GaCl3 on bare TiO2 anatase (101), molecularly adsorbed at 0.86 per nm² by r²SCAN+rVV10 → closest bonding distance of adsorbate Cl to surface Ti 2.69 Å, closest bonding distance of adsorbate Ga to surface O 1.87 Å, largest adsorption-induced change in Ga-Cl bond length 0.116 Å
SiCl2 adsorbed on Si-terminated TiSi(210) (axes b < c < a) by rev-vdW-DF2 → shortest interfacial Cl–Ti bond, adsorbate Cl to surface Ti 2.59 Å, shortest interfacial Si–Ti bond, adsorbate Si to surface Ti 2.42 Å, shortest bond from adsorbate Si to surface Si 2.75 Å, r(Cl–Si) within the adsorbate 2.23 Å
Cl2 adsorbed on bare C54-TiSi2(001), coverage 0.64 per nm², reacted: split into 2 × Cl (on Ti), 1 Cl-Cl bond opened by optB88-vdW (remark: the thin slab distorts; the surface is metastable, as it has a lower form) → closest bonding distance of adsorbate Cl to surface Ti 2.27 Å
trimethylsilyl chloride adsorbed on the bare (100) surface of TiN, molecularly adsorbed at 0.86 per nm² by rev-vdW-DF2 (remark: at best metastable, as a reacted form is lower in r2SCAN+rVV10) → closest bonding distance of adsorbate Cl to surface Ti 2.82 Å